Q: What does r²SCAN+rVV10 give for K3SbO in Cm?
A: The incompressibility is 18 GPa.

Task: estimate the DFT-PBEsol result for B-tantalum(V) oxide.
Answer: incompressibility 129 GPa